1. orthorhombic Mg2Ti5ReN8 in Immm: r2SCAN meta-GGA formation energy per atom -1.5 eV/atom
2. monoclinic La4O4NF in P2/m: r2SCAN meta-GGA mass density 6.39 g/cm³, energy above the convex hull of competing phases 37 meV per atom, cohesive energy of the solid 6.63 eV/atom